Simulation summary

Compound  Symmetry  Case  Theory  Result
trigonal Ta2NbSiC4  P3m1  -  DFT-r2SCAN  length of lattice vector a 3.296 Å; unit cell dimension c 11.21 Å
monoclinic copper zirconium sulfide (Cu2ZrS3)  C2/m  -  mBEEF  electron effective mass m* 0.98 mₑ
beta2-Na2ThF6  -  point defect Vac_F^0 (12-fold site), 27 atoms per supercell  CAM-B3LYP  calculated max. energy gap near E_F 6.827 eV; calculated energy gap between occupied and unoccupied states 4.581 eV; cell spin magnetic moment 1 Bohr magnetons; maximum spin magnetic moment on a single atom 0.094 Bohr magnetons
Co5Cu2Al7  P4/mmm  -  SevenNet-l3i5 (machine-learned potential)  bulk modulus K 161 GPa